Calculated properties

DFT (r2SCAN) predicts that Rh7Ir3 (C2/m) has an elastic constant (C44) of 221 GPa, an elastic constant (C55) of 152 GPa, an elastic constant (C66) of 220 GPa, an elastic constant (C15) of 27.1 GPa, an elastic constant (C25) of 1.2 GPa and an elastic constant (C35) of -29.6 GPa.